Computed values

Calculations on NbIrSe4 (space group Pmn21) with r2SCAN+rVV10 yield an electron mass parallel to the a-axis of 0.37 m₀, an electron effective mass along the b axis of 4.1 m₀ and a c-axis electron effective mass of 15 m₀.
With r2SCAN, we obtain for Y₂Ir₃AuSi₄ (space group P4̄m2) a width of the hyperbolic region of 0.00 eV and an absorptive part ε2 of the interband dielectric function averaged from 800 to 2500 nm of 39.
Calculations on Pd₃AuP₈ (space group R3̄) with r2SCAN yield a reflectance dip wavelength of 620 nm and a dip reflectance of 51 %.
Calculations on CaFeCuC (space group P4/nmm) with r2SCAN yield a width of the hyperbolic region of 0.00 eV and an absorptive part ε2 of the interband dielectric function averaged from 800 to 2500 nm of 39.
With r2SCAN, we obtain for ScPd₉In₂ (space group P4/mmm) a Vzz(Sc) of -0.01 ×10²¹ V/m², a Vzz(In) of 0.18 ×10²¹ V/m², an asymmetry parameter of the electric field gradient at In of 0.00, an In quadrupolar coupling magnitude of 3.38 MHz and a highest nuclear quadrupole resonance frequency of indium of 0.563 MHz.
Calculations on AgFeGe2O6 (space group C2/c) with r2SCAN+U yield a Ge quadrupolar coupling magnitude of 31.6 MHz and a highest nuclear quadrupole resonance frequency of germanium of 5.19 MHz.
With r2SCAN, we obtain for Sc₄AuGaC₂ (space group P6̄m2) an absorptive part ε2 of the interband dielectric function averaged from 800 to 2500 nm of 23.
With r2SCAN+rVV10, we obtain for Y₄PdTeSe₂ (space group P2/m) a volume per atom of 25.2 Å3/atom.
Calculations on Ta₄Nb₂W₅ (space group P1̄) with r2SCAN yield an ωp of 6.26 eV, an RMS Fermi velocity of 5.53 ×10⁵ m/s, a bulk resistivity × electron mean free path of 8.00 ×10⁻¹⁶ Ω m², a minimum plasma energy ħω_p of 5.85 eV, a Drude plasma energy (maximum over directions) of 6.61 eV and a ρλ product along the best axis of 7.03 ×10⁻¹⁶ Ω m².
With r2SCAN, we obtain for InSeBr (space group C2/m) a r2SCAN band gap without spin-orbit coupling of 1.80 eV.
Calculations on Y₅Rh₄Cu (space group P4/mmm) with r2SCAN yield a Fermi-level density of states of 0.49 per eV per atom.
With r2SCAN with spin–orbit coupling, we obtain for Na₂CaHfH₈ (space group I4̄) a VB spin splitting of 37 meV and a spin-orbit-induced spin splitting in the conduction band of 0.00 meV.
Calculations on paramontroseite VO₂ with r2SCAN+U yield an ωp of 0.69 eV, an RMS Fermi velocity of 1.97 ×10⁵ m/s, a bulk resistivity × electron mean free path of 234 ×10⁻¹⁶ Ω m², a minimum plasma energy ħω_p of 0.32 eV, a Drude plasma energy (maximum over directions) of 1.06 eV and a ρλ product along the best axis of 108 ×10⁻¹⁶ Ω m².
With r2SCAN, we obtain for Sr₂CaPd₄In₃ (space group P4̄m2) a Fermi-level density of states of 0.57 per eV per atom.
With r2SCAN, we obtain for Sr2NiIrGa4 (space group Amm2) a mean Bader basin volume V_Bader of Sr of 19.7 Å³, a mean Bader basin volume V_Bader of Ni of 17.5 Å³, a mean Bader basin volume V_Bader of Ir of 26.1 Å³ and a mean Bader basin volume V_Bader of Ga of 20.8 Å³.
With r2SCAN, we obtain for Cs₂Te₄O₉ (space group I4̄2d) a mean Bader basin volume V_Bader of Cs of 38.3 Å³, a mean Bader basin volume V_Bader of Te of 18.6 Å³ and a mean Bader basin volume V_Bader of O of 16.5 Å³.
Calculations on Sc2CuZn3 (space group Pmm2) with r2SCAN yield a theoretical band gap of 0.00 eV.
With r2SCAN, we obtain for LaEuAu2 (space group P21/m) a Eu quadrupolar coupling magnitude of 161 MHz and a highest nuclear quadrupole resonance frequency of europium of 44.4 MHz.
With r2SCAN, we obtain for beta-CdC₂O₄ a per-atom electron population of the occupied Cd(4d) states of 10, a mean energy of the filled cadmium 4d states measured from the valence band edge of -6.21 eV, a per-atom electron population of the occupied C(2p) states of 1.8, a mean energy of the filled carbon 2p states measured from the valence band edge of -6.50 eV, a per-atom electron population of the occupied O(2p) states of 4.8 and a mean energy of the filled oxygen 2p states measured from the valence band edge of -3.52 eV.
Calculations on Y5Re2O12 (space group C2/m) with r2SCAN yield a Vzz(Re) of 23.0 ×10²¹ V/m², an asymmetry parameter of the electric field gradient at Re of 0.56, a Re quadrupolar coupling magnitude of 1081 MHz and a highest nuclear quadrupole resonance frequency of rhenium of 308 MHz.
With r2SCAN, we obtain for AgScS2 (space group P-3m1) a mean Bader basin volume V_Bader of Ag of 18.3 Å³, a mean Bader basin volume V_Bader of Sc of 10.0 Å³ and a mean Bader basin volume V_Bader of S of 24.4 Å³.
Calculations on Ni5RhIn3Sn3 (space group Pmm2) with r2SCAN yield a volume per atom of 17.4 Å3/atom.
With r2SCAN, we obtain for Ti₃CTe (space group Cmcm) a small-sphere absorption in water over the 400–700 nm range of 17 μm²/μm³ and a small-sphere absorption in water over the 700–1350 nm range of 5.8 μm²/μm³.
With r2SCAN, we obtain for Y₃Fe₇B₂ (space group R3̄m) a mean Bader basin volume V_Bader of Y of 14.8 Å³, a mean Bader basin volume V_Bader of Fe of 15.0 Å³ and a mean Bader basin volume V_Bader of B of 10.5 Å³.